## gas-phase reaction Hf(NMe2)3(OtBu) → Hf(NMe2)3(OH) + Me2C=CH2
PBE0-D3(BJ) results
magnitude of the imaginary frequency at the transition state: 1568 cm^-1
transition-state C-H bond length (bond being broken): 1.258 Å
transition-state O-C bond length (bond being broken): 2.158 Å
r‡(O···H), forming: 1.417 Å

## gas-phase reaction AsH2(tBu) + H2O → AsH2(OH) + isobutane
PBE0-D3(BJ) results
magnitude of the imaginary frequency at the transition state: 1041 cm^-1
transition-state O-H bond length (bond being broken): 1.101 Å
transition-state As-C bond length (bond being broken): 2.581 Å
r‡(C···H), forming: 1.573 Å
r‡(As···O), forming: 2.103 Å

## the gas-phase reaction Cu(dmap) + H2O → Cu(OH) + Hdmap, dmap: 1-dimethylamino-2-propoxo
PBE0-D3(BJ) results
magnitude of the imaginary frequency at the transition state: 73 cm^-1
transition-state O-H bond length (bond being broken): 1.044 Å
transition-state Cu-O bond length (bond being broken): 2.150 Å
r‡(O···H), forming: 1.502 Å
r‡(Cu···O), forming: 1.978 Å

## the gas-phase reaction Ti(OEt)4 + H2S → Ti(OEt)3(SH) + EtOH
PBE0-D3(BJ) results
magnitude of the imaginary frequency at the transition state: 864 cm^-1
transition-state S-H bond length (bond being broken): 1.596 Å
transition-state Ti-O bond length (bond being broken): 1.955 Å
r‡(O···H), forming: 1.238 Å
r‡(Ti···S), forming: 2.916 Å